First-principles data

monoclinic Sr$_2$YAg$_5$S$_6$ (C2/m, no. 12), antisite Sr on the Y sublattice (SrY); r2SCAN with HSE06 band edges; charge-state transition level (0/−1) referenced to the VBM: 0.06 eV; charge-state transition level (0/−1) under the CBM: 2.23 eV